Simulation summary

crystal	symmetry	case	functional	theoretical Eg [eV]
InAlPSb	R3m	at the lattice parameters of GaAlPSb	WC	0.0
Zn5S2SeTe2	R3m	ε_[1-100] = +1.5%, uniaxial	hybrid DFT (HSE06)	1.2